Calculated properties

CGe4Sn3 (space group No. 215) by PBEsol → crystallographic density D_x 5.787 g/cc, nearest-neighbor distance averaged over all atoms 2.301 Å, a-axis lattice constant 5.739 Å, ⟨d_NN⟩ for C 2.098 Å, ⟨d_NN⟩ for Ge 2.098 Å